Simulation summary

When Ga3AlP2SbAs (P1) is calculated with OFR2, the calculated band gap is 0.44 eV.